Calculated properties

formula & space group & functional & remark & alloy formation enthalpy from the P4/mmm parent compounds TaMo₂ and TaNb₂ [meV atom⁻¹] \\
\hline
MoNbTa & I4/mmm, No. 139 & optB88-vdW & doubtful: it includes the strain energy of another functional's geometry & 13.76 \\